{"compound": "near-interface interstitial H atom in the Al2O3-on-In0.5Ga0.5As(110) stack", "system": "8.0 Å into the In0.5Ga0.5As from interface 2, the lower (110) face of In0.5Ga0.5As against Al2O3, bonded to 1 As at charge +1, bonded to 1 Ga at charge -1", "method": "HSE", "remark": "one site in one model; this method missed its lab check", "effective correlation energy U (charge 0) [eV]": -0.74}
{"compound": "interstitial Si near the interface of SiO2 on Si(001) (model 3)", "system": "0.2 Å deep in a-SiO2 from interface 1, coordination 2 O + 2 Si (q = +2), 1 O + 2 Si (q = 0)", "method": "HISS", "remark": "one site in one model; the defect moves or rebonds away from this site; its depth differs with its charge; the same calculation in HSE06 missed its lab check", "effective correlation energy U (charge +1) [eV]": 0.92}
{"compound": "interstitial carbon close to the interface of nitridated SiO2 on the polar faces of 4H-SiC", "system": "1.8 Å into the amorphous SiO2 from interface 1, the Si face, (0001), of 4H-SiC against nitrided SiO2, bonded to 1 C + 1 H at charge +2, bonded to 1 C + 2 Si at charge -2", "method": "HSE", "remark": "one site in one model; its rebonding leaves an atom further out short of a bond; the defect moves or rebonds away from this site; not converged with the cell's size; this method missed its lab check", "effective correlation energy U (charge +1) [eV]": -0.16}
{"compound": "O-vacancy defect near the interface of an amorphous La2O3 film on amorphous HfO2", "system": "site with 3 Hf and 1 La neighbors in amorphous HfO2, 1.3 Å away from interface 1", "method": "TASK", "remark": "one site in one model; a nearby site is lower; a lower state of another sort isn't counted; includes a wider rearrangement of the stack; the same calculation in HSE06 missed its lab check", "effective correlation energy U (charge 0) [eV]": 1.05}
{"compound": "O-vacancy defect near the interface of an amorphous HfO2 film on amorphous Al2O3", "system": "z = 5.5 Å into a-HfO2 (z = 0 at interface 1), bonding neighbors: 3 Hf", "method": "HISS", "remark": "one site in one model; not converged with the cell's size; a lower structure may be missing; the same calculation in HSE06 missed its lab check", "effective correlation energy U (charge +1) [eV]": -0.44}
{"compound": "interstitial-type O defect near the boundary of non-crystalline HfO2 on non-crystalline In3GaZn2O8", "system": "in a-HfO2 1.0 Å from interface 1, nearest neighbours 2 Hf + 1 O + 1 Zn when q = +2, 1 Hf + 1 In + 1 Zn when q = -2", "method": "HISS", "remark": "one site in one model; the same calculation in HSE06 missed its lab check", "effective correlation energy U (charge 0) [eV]": 1.00, "effective correlation energy U (charge -1) [eV]": -0.91}
{"compound": "Ga vacancy near the pseudomorphic Al0.25Ga0.75N/GaN(0001) interface", "system": "interface 2: N-polar GaN(000-1) in contact with Al0.25Ga0.75N, site 1.0 Å into Al0.25Ga0.75N with 4 N neighbours", "method": "r²SCAN", "remark": "one site in one model; the same calculation in HSE06 missed its lab check", "effective correlation energy U (charge -1) [eV]": 0.37, "effective correlation energy U (charge -2) [eV]": 0.39}
{"compound": "V_O near the HfO2/GaAs(110) interface", "system": "a-HfO2 region, 4.2 Å from interface 1 (top face of GaAs(110) facing HfO2), 4-fold coordinated to Hf", "method": "r²SCAN", "remark": "one site in one model; a lower electronic state wasn't relaxed; includes a wider rearrangement of the stack; the same calculation in HSE06 missed its lab check", "effective correlation energy U (charge -1) [eV]": 0.42}
{"compound": "near-interface interstitial O atom in the HfO2-on-GaN(0001) stack", "system": "3.3 Å into the GaN from interface 1, the Ga face, (0001), of GaN against HfO2, bonded to 4 Ga at charge +2, bonded to 2 Ga + 1 N at charge 0", "method": "HISS", "remark": "one site in one model; includes a wider rearrangement of the stack; the defect moves or rebonds away from this site; the same calculation in HSE06 missed its lab check", "effective correlation energy U (charge +1) [eV]": 0.13}
{"compound": "interstitial nitrogen near the interface of SiO2 on Si3N4", "system": "in a-SiO2, 1.1 Å from interface 2, nearest neighbours 1 N + 1 Si (q = +1) and 3 Si (q = -3)", "method": "TASK", "remark": "one site in one model; its depth differs with its charge; the same calculation in HSE06 missed its lab check", "effective correlation energy U (charge 0) [eV]": -0.14}
{"compound": "vacant N site near the interface of SiO2 on both polar faces of GaN", "system": "d = 3.2 Å from interface 2 into GaN, (000-1) N-face of GaN abutting SiO2, NN: 4 Ga", "method": "HISS", "remark": "one site in one model; not converged with the cell's size; the same calculation in HSE06 missed its lab check", "effective correlation energy U (charge +2) [eV]": -0.11, "effective correlation energy U (charge +1) [eV]": 2.36}
{"compound": "S-on-O substitution near the interface between an amorphous HfO2 overlayer and a MoS2 monolayer", "system": "z = 1.4 Å into a-HfO2 (z = 0 at interface 2), bonding neighbors: 3 Hf", "method": "r²SCAN+rVV10", "remark": "one site in one model; includes a wider rearrangement of the stack; the same calculation in HSE06 missed its lab check", "effective correlation energy U (charge +1) [eV]": -1.53}
{"compound": "a Si vacancy near the interface of Si2N2O on Si(001)", "system": "0.9 Å into the Si from interface 1, at a site bonded to 2 N + 2 Si", "method": "TASK", "remark": "one site in one model; a nearby site is lower; a lower state of another sort isn't counted; includes a wider rearrangement of the stack; the carrier is trapped on other atoms nearby; its rebonding leaves an atom further out short of a bond; the same calculation in HSE06 missed its lab check", "effective correlation energy U (charge +1) [eV]": 0.47, "effective correlation energy U (charge 0) [eV]": 0.54, "effective correlation energy U (charge -1) [eV]": 0.29}
{"compound": "interstitial O in amorphous In-Ga-Zn-O with an In:Ga:Zn atomic ratio of 5:1:6", "system": "at a site where it rests at charge 0 as a peroxide ion, with O bonded to In at 2.17 Å, Zn at 2.21 Å, In at 2.55 Å, and O bonded to In at 2.13 Å, In at 2.38 Å, In at 2.41 Å", "method": "HISS", "remark": "a learned potential made the glass; not checked against measurements, and a related check on crystals missed; a single hole may be bound too weakly; one site in one model; a lower form of another sort isn't counted", "effective correlation energy U [eV]": -1.54}
{"compound": "V_Si near the HfSiO4/Si(001) interface", "system": "Si region, 8.6 Å from its upper (001) boundary with HfSiO4 (interface no. 1), 4 Si in the site's first coordination shell", "method": "HISS", "remark": "one site in one model; the defect moves or rebonds away from this site; not converged with the cell's size; the same calculation in HSE06 missed its lab check", "effective correlation energy U (charge 0) [eV]": 0.34, "effective correlation energy U (charge -1) [eV]": 0.59}
{"compound": "vacant N site near the junction of Si3N4 with the (111) surface of Si", "system": "z = 1.2 Å into a-Si3N4 (z = 0 at interface 1), bonding neighbors: 3 Si", "method": "r²SCAN", "remark": "one site in one model; the defect moves or rebonds away from this site; the same calculation in HSE06 missed its lab check", "effective correlation energy U (charge 0) [eV]": -1.36}